DFT results

We ran r2SCAN on Mn3Fe3Si2 (R3m) and found that its resistivity times mean free path along worst axis is 47.7 ×10⁻¹⁶ Ω m².

We ran r2SCAN on Sn (I4/m) and found that its unscreened plasma energy of free electrons is 7.88 eV, its least unscreened plasma energy over polarisations is 7.60 eV, its lowest plasmon is 13.54 eV, its plasmonic quality −ε1/ε2 at 633 nm is 1.9, its sunlight absorbed by an opaque piece is 13 % and its daylight through a 10 nm film is 14 %.

We ran r²SCAN+U+rVV10 on CsTlFeBr4 (P21/m, no. 11) and found that its field gradient Vzz (Cs) is 3.26 ×10²¹ V/m², its field gradient's asymmetry (Cs) is 0.51, its quadrupole coupling size (Cs) is 0.271 MHz, its highest NQR line (Cs) is 0.056 MHz, its field gradient Vzz (Tl) is 7.16 ×10²¹ V/m² and its field gradient's asymmetry (Tl) is 0.49.

We ran r2SCAN on Ba2Pd2Sn (C2/c, no. 15) and found that its volume is 28.1 Å³/atom.

When MnCo3Ga4 (P4/mmm) is calculated with r2SCAN, the states at the Fermi level is 0.36 per eV per atom.

When Ca2MnCl6 (Pnnm, no. 58) is calculated with r²SCAN+U+rVV10, the energy above hull is 16 meV/atom and the density is 2.45 g/cm³.

We ran r²SCAN+rVV10 on RbKLiAs (R3m, no. 160) and found that its electron density of states mass is 0.17 m_e, its effective density of conduction states at 300 K is 1.8e+18 per cm³, its distance to the next conduction band is 3.35 eV, its hole mass is 1.8 m_e, its hole density of states mass is 6.0 m_e and its effective density of valence states at 300 K is 3.7e+20 per cm³.

When CaLa3Pt3 (R-3, no. 148) is calculated with r2SCAN, the plasma frequency is 1.93 eV, the rms Fermi velocity is 2.49 ×10⁵ m/s, the resistivity times mean free path is 36.2 ×10⁻¹⁶ Ω m², the lowest plasma frequency is 1.88 eV, the highest plasma frequency is 2.04 eV and the resistivity times mean free path along best axis is 34.0 ×10⁻¹⁶ Ω m².

We ran r²SCAN+rVV10 on Cd(C2H6OS)2(SCN)2 (P-1, no. 2) and found that its theoretical least direct gap is 4.36 eV.

We ran r²SCAN+U on TlNp2Cl7 (C2/m, no. 12) and found that its formation energy is -2.14 eV/atom.

When GaAlCr2O6 (R3) is calculated with r²SCAN+U, the electron mass (in the ab plane) is 2.2 m_e and the electron mass (along c) is 3.4 m_e.

We ran r2SCAN on FeCoGa2 (P4/mmm, no. 123) and found that its absorption of a small sphere in water (400 to 700 nm) is 13 μm²/μm³ and its absorption of a small sphere in water (700 to 1350 nm) is 3.4 μm²/μm³.